[perturbation theory (r²SCAN)] rhodium iridium sulfide (Rh₃IrS₆) [P1̄], temperature: 900, bands: hse06, carriers: holes, doping: 19: electronic permittivity, as AMSET was given it = 19.6
[perturbation theory (r²SCAN)] SnSe2 [Fd-3m], temperature: 900, bands: hse06, carriers: holes, doping: 19: electronic permittivity, as AMSET was given it = 8.2
[perturbation theory (r²SCAN)] skippenite (Bi₂TeSe₂): electronic permittivity, as AMSET was given it = 18.8
[perturbation theory (r²SCAN)] Ca3Zn3Sb4 [I-43d], temperature: 300, bands: hse06, carriers: electrons, doping: 19: electronic permittivity, as AMSET was given it = 19.0
[perturbation theory (r²SCAN)] intermetallic Ba₂AgBi [Fm3̄m], temperature: 300, bands: hse06, carriers: holes, doping: 19: electronic permittivity, as AMSET was given it = 25.7
[perturbation theory (r²SCAN)] intermetallic LiZrNiIn [F4̄3m], temperature: 600, bands: hse06, carriers: holes, doping: 19: electronic permittivity, as AMSET was given it = 22.1
[perturbation theory (r²SCAN)] SnGeSe₂ [R3m], temperature: 900, bands: hse06, carriers: holes, doping: 19: electronic permittivity, as AMSET was given it = 22.4
[perturbation theory (r²SCAN)] KPbLaSn₂Te₅ [R3m], temperature: 600, bands: hse06, carriers: electrons, doping: 19: electronic permittivity, as AMSET was given it = 13.0
[perturbation theory (r²SCAN)] indium sulfide (In₄S₃) [Cmc2₁], temperature: 600, bands: hse06, carriers: holes, doping: 19: electronic permittivity, as AMSET was given it = 10.7
[perturbation theory (r²SCAN)] gold gallium selenide (AuGaSe₂) [Ibam], temperature: 600, bands: hse06, carriers: holes, doping: 19: electronic permittivity, as AMSET was given it = 8.1
[perturbation theory (r²SCAN)] GaGeSbO₆ [P4₂nm], temperature: 300, bands: hse06, carriers: electrons, doping: 19: electronic permittivity, as AMSET was given it = 4.1
[perturbation theory (r²SCAN)] La3InPo6 [Cmc21], temperature: 900, bands: hse06, carriers: holes, doping: 19: electronic permittivity, as AMSET was given it = 10.2